HISS gives a near-interfacial C_i defect in the SiO₂-on-4H-SiC(1-100) structure (0.1 Å into the amorphous SiO2 from interface 1, bonded to 1 C + 1 O + 1 Si at charge +2, bonded to 1 C + 3 Si at charge -2) (remark: one site in one model; a metastable level in HSE06; includes a wider rearrangement of the stack; the same calculation in HSE06 missed its lab check) a Fermi level above the 4H-SiC VBM at which charge states +1 and 0 have equal formation energy of 1.22 eV.

TASK predicts that an interface-adjacent O vacancy in the Al₂O₃/4H-SiC(0001) heterostructure (a-Al₂O₃/4H-SiC(000-1) C-face, interface 2, 2.2 Å into the a-Al₂O₃, site bonded to 3 Al) (remark: one site in one model; a metastable level in HSE06; includes a wider rearrangement of the stack; the same calculation in HSE06 missed its lab check) has a Fermi level above the 4H-SiC VBM at which charge states +1 and 0 have equal formation energy of 1.48 eV.